First-principles data

We ran WC on ordered Hf0.5Ti0.5N (space group P6_3/mmc) and found that its DOS within ~0.4 eV of EF is 0.140 states/eV per atom. When the (110) surface of MgRhCuSn (space group F-43m) (6.7 Å thick) is calculated with HSE06 hybrid DFT (remark: doubtful), the DOS within ~0.2 eV of EF is 0.385 states/eV per atom. We ran r2SCAN meta-GGA on the point defect Mn_Ge in stannite Cu2ZnGeTe4 (site fraction 1/4) and found that its lattice parameter a is 6.025 Å, its c-axis lattice parameter is 11.98 Å, its ⟨d⟩ from the doped site to its 4 NNs is 2.661 Å and its ΔV_atom/V_atom is -0.146 %. We ran SevenNet-l3i5 (machine-learned potential) on the (010) surface of SrYCuS3 (space group P2_1/m) (3.9 Å thick) and found that its γ_surf is 0.60 J/m². When the point defect Lu_Rh in Ti2Rh (space group I4/mmm) (site fraction 1/9) is calculated with PET-OMat-S (machine-learned potential), the ΔE_sub is 3.20 eV. We ran r²SCAN+D3(BJ) on a two-dimensional crystal of HfSeTe (space group P2_1/m) (1-layer-thick film) and found that its CBM depth below vacuum is 4.80 eV. We ran HSE06 hybrid DFT on a slab model of the (110) surface of HfPt2Au (ca. 12 Å thick, outermost gold exchanged for palladium) and found that its vacuum work function is 4.39 eV. We ran MGGAC on TiPd9Al2 (space group P4/mmm) and found that its DOS within ~0.4 eV of EF is 0.581 states/eV per atom. We ran r²SCAN+rVV10 on the point defect Hf_Bi in eulytine (bismuth orthosilicate) (site fraction 1/8) and found that its ΔE_sub is -3.56 eV. When the point defect Te_Si (site 1 of 3) in 6H-silicon carbide (site fraction 1/24) is calculated with GAM (remark: doubtful), the net magnetic moment of the simulation cell (spin only) is 0.376 μ_B and the largest atomic spin magnetic moment is 0.057 μ_B. When the (010) surface of TlCdBr3 (space group Pnma) (8.2 Å film) is calculated with N12 (remark: doubtful: it includes the strain energy of another functional's geometry), the γ_surf is 0.00 J/m². When Ti4Pd4Zn (space group I4/mmm) is calculated with DFT-LDA, the DOS within ~0.4 eV of EF is 0.983 states/eV per atom.